DFT results

Q: What does DFT (PBE) give for HfCuCaO$_4$ in I4mm (remark: doubtful: it includes the strain energy of another functional's geometry)?
A: The formation energy from the elements is -2.4 eV per atom.

Q: What does PET-MAD-S 1.6 (machine-learned potential) give for CuAlPt2F12 in P-1?
A: The lowest optical phonon frequency at Γ (imaginary shown as negative) is 81.56 cm⁻¹.

Task: estimate the GFN1-xTB (tight binding) result for HfSi$_3$C$_4$ in P3m1 (P = 15 GPa).
Answer: calculated minimum direct energy gap 1.023 eV

Task: estimate the HSEsol result for ReMoO6 in P21/m.
Answer: calculated energy band gap 0.0 eV

Q: What does LDA+U give for SnZnO$_2$ in P4mm (remark: doubtful)?
A: The average electron effective mass is 0.34 m₀.

Q: What does DFT (PBE) give for ZrAl$_2$CaO$_6$ in R32?
A: The harmonic mean of the directional hole effective masses is 0.982 m₀.

Q: What does DFT (PBEsol) give for In$_5$AuNi$_2$Pd$_2$ in Pm (+2% (001) biaxial strain, out-of-plane dimension fixed)?
A: The ⟨σ$_∥$⟩ (tension positive) is 4.659 GPa.

Q: What does DFT (r2SCAN) give for WCdMg$_2$Te$_6$ in Imm2?
A: The atomic volume is 38 Å³/atom.